formula, space group, case, functional, result
tetragonal Y2PdMn3Sn4, "P-4m2, No. 115", -, PBEsol+DMFT, highest long-lived on-site d-electron moment in the paramagnetic (PM) phase 3.618 μB; maximum equal-time d-shell moment 3.737 μB
orthorhombic Hf2ZrMoN2, "Amm2, No. 38", -, PBEsol+DMFT, highest long-lived on-site d-electron moment in the paramagnetic (PM) phase 0.164 μB; maximum equal-time d-shell moment 1.760 μB; quasiparticle mass enhancement factor m*/mb 1.090
cubic Re7Fe, "Fm-3m, No. 225", -, PBEsol+DMFT, highest long-lived on-site d-electron moment in the paramagnetic (PM) phase 0.637 μB; maximum equal-time d-shell moment 1.908 μB; quasiparticle mass enhancement factor m*/mb 1.231
trigonal BaTaRhO6, "P312, No. 149", -, PBEsol+DMFT, highest long-lived on-site d-electron moment in the paramagnetic (PM) phase 1.363 μB; maximum equal-time d-shell moment 1.859 μB
monoclinic Pb2V3O8, "C2/m, No. 12", same cell size and shape as Pb2Ti3O8, PBEsol+DMFT, highest long-lived on-site d-electron moment in the paramagnetic (PM) phase 0.988 μB; maximum equal-time d-shell moment 1.569 μB
tetragonal Ta5Cr4, "I4/mmm, No. 139", same cell size and shape as Ta5W4, PBEsol+DMFT, highest long-lived on-site d-electron moment in the paramagnetic (PM) phase 0.367 μB; maximum equal-time d-shell moment 2.020 μB; quasiparticle mass enhancement factor m*/mb 1.248
rhombohedral Mn4GaGe3, "R3, No. 146", "under biaxial strain of +3.6% in the (10-10) plane, other dimensions fixed", PBEsol+DMFT, highest long-lived on-site d-electron moment in the paramagnetic (PM) phase 2.004 μB; maximum equal-time d-shell moment 2.684 μB
B19 TiAu martensite, -, -, PBEsol+DMFT, highest long-lived on-site d-electron moment in the paramagnetic (PM) phase 0.503 μB; maximum equal-time d-shell moment 1.726 μB; quasiparticle mass enhancement factor m*/mb 1.532